formula, space group, functional, formation energy [eV/atom]
monoclinic NaMn3Cl8 (sodium manganese chloride), "C2/m, No. 12", r2SCANh, -1.65